DFT results

Crystal & Case & Functional & Shortest Mo-P distance (center to ligand) [Å] & Longest Mo-P distance (center to ligand) [Å] & Smallest P-Mo-P angle [degrees] & Largest P-Mo-P angle [degrees] \\
\hline
gaseous Mo(PF3)4 & name: tetrakis(trifluorophosphine)molybdenum & ωB97X-D3(BJ) & 2.205 & 2.332 & 88 & 180 \\